DFT results

Q: What does PET-OMAD-S (machine-learned potential) give for tetragonal calcium selenogallate [I-4]?
A: The energy of formation is -0.94 eV per atom.

Q: What does r2SCAN give for rhombohedral C1 Nb1 S1 Sc1 [R3m] (uniaxial strain ∥ [0001]: -0.8%)?
A: The lattice constant a is 3.353 Å, the lattice constant c is 17.65 Å, the density is 5.272 g/cm³, the mean distance to the nearest neighbour is 2.333 Å, the shortest distance from S to its first shell of neighbours is 2.594 Å and the longest distance from S to its first shell of neighbours is 2.673 Å.